[RS-DDH] monoclinic TaOCl2Br [C2/m], Se_Cl defect (2-fold site), 1/12 substitution: computed largest energy gap near the Fermi level = 3.002 eV, computed electronic gap between occupied and empty levels = 3.002 eV, total magnetization of the cell = 1 Bohr magnetons, largest local spin magnetic moment μ_spin = 0.564 Bohr magnetons
[PBEsol] orthorhombic Ti-Ta-Co compound Ti6TaCo5(001) slab [Immm], t_film = 18.9 Å: specific surface energy = 2.19 J m⁻²